Calculated properties

crystal  space group  functional  volume [Å³ per atom]
epsilon-TeI<sub>4</sub>  -  PBE  51.2
312 MAX phase Ti<sub>3</sub>GeC<sub>2</sub>  -  PBEsol, at 300 K with vibrations, on the crystal relaxed again in that  12.1
RuIn3  P42/mnm  HSE06+D3  21.4
TiBe<sub>12</sub>  #139  PBE0  8.5